| Formula | Symmetry | System | measured | Functional | Remark | Result |
|---|---|---|---|---|---|---|
| TiNbRe2 | Fm-3m, No. 225 | - | - | DFT-r2SCAN | - | volume 15.6 Å³ per atom |
| Co2FeO4 | Imma | (110) surface | - | DFT-r2SCAN | may be polar | surface energy per unit area 1.34 J/m2 |
| CsAl(SeO4)2 | P-3, No. 147 | - | - | DFT-r2SCAN | - | density ρ 3.86 g cm⁻³; energy relative to the most stable decomposition products -48 meV/atom; energy of cohesion 4.18 eV atom⁻¹ |
| Cs2S2 | Immm, No. 71 | temperature: 300, mass of: S, mass: 127.6 | - | Boltzmann equation in r2SCAN, with S's mass set to 127.6 | - | Tr(κph)/3 at room temperature from the phonon Boltzmann equation at the r2SCAN level, with one atomic species assigned a different mass 0.93 W/(m K); maximum directional κL at room temperature from the r2SCAN phonon Boltzmann transport equation with one element's mass modified 1.35 W/(m K); smallest principal component of the lattice thermal conductivity tensor at room temperature from the Boltzmann transport equation with r²SCAN and a modified mass for one element 0.70 W/(m K); r2SCAN-BTE phonon thermal conductivity anisotropy factor (highest/lowest direction) at room temperature after changing the atomic mass of one element 1.93; isotopically pure average lattice thermal conductivity at room temperature (r2SCAN, BTE, one element's mass changed) 0.93 W/(m K); mean relative phonon linewidth at room temperature (BTE, r2SCAN, one element's mass changed) 5.56 % |
| orthorhombic Sr2Si | Pnma | - | - | G0W0@r2SCAN | - | electron energy at the onset of rapid impact ionization from G0W0 2.95 eV; theoretical G0W0 quasiparticle gap used in the ionisation rate calculation 0.94 eV; hot-electron lifetime 15 eV above the conduction band edge (G0W0) 0.27 fs |
| Rb3Nb(O2)4 | I-42m | - | - | DFT-r2SCAN | - | shear modulus G 16 GPa; Young's modulus 41 GPa |
| wolframite-type InTaO4 | - | - | - | DFT-HSE06 | - | theoretical band-gap energy 5.35 eV |
| CeFe3(BO3)4 | R32, No. 155 | - | - | r2SCAN+U | - | density ρ 4.40 g cm⁻³; energy relative to the most stable decomposition products 11 meV/atom |
| Sr2Ga2GeO7 | P21, No. 4 | - | - | DFT-r2SCAN | - | magnetization M 0.00 μB per atom |
| Ag2SnTe2Se | Cmc21, No. 36 | temperature: 300 | - | DFT-HSE06 | - | largest principal value of the lattice thermal conductivity tensor at room temperature (HSE06, phonon BTE) 0.83 W/(m K); orientation-averaged phonon thermal conductivity at room temperature excluding phonon-isotope scattering (BTE with the HSE06 hybrid functional) 0.78 W/(m K); 4-phonon scattering normalised by total scattering for heat-transporting modes at room temperature (phonon Boltzmann equation, HSE06 hybrid DFT) 27.1 %; phonon mean free path at 50% cumulative lattice thermal conductivity at room temperature (BTE, HSE06) 67.6 nm; a-axis lattice thermal conductivity at room temperature (BTE, HSE06) 0.76 W/(m K); b-axis lattice thermal conductivity at room temperature (HSE06, phonon BTE) 0.74 W/(m K) |
| Rb2CuBr5 | I4mm, No. 107 | - | - | r2SCAN+rVV10 | - | magnetization M 0.00 μB per atom |
| CuCrSnS4 | P4122, No. 91 | - | CuCrSnS4 (cubic, Fd-3m): band gap = 0.9 eV | DFT-r2SCAN | - | theoretical direct gap Eg^dir 1.10 eV |
| CaMgNi4 | F-43m | - | - | DFT-r2SCAN | - | largest site-resolved magnetic moment 0.39 Bohr magnetons; saturation magnetization 0.19 T; magnitude of the spin polarization at the Fermi level 46 %; lowest energy among non-FM spin configurations, referenced to FM 9 meV per magnetic atom |
| Al(SO4)F | P-1, No. 2 | - | - | r2SCAN+rVV10 | - | formation energy -2.42 eV atom⁻¹ |
| TlLuTe2 | R-3m, No. 166 | - | - | r2SCAN+rVV10 | - | magnetization M 0.00 μB per atom |
| HgFe2O4 | Fd-3m | - | - | r2SCAN+U | - | largest site-resolved magnetic moment 4.01 Bohr magnetons; saturation magnetization 0.00 T; lowest energy among non-FM spin configurations, referenced to FM -29 meV per magnetic atom |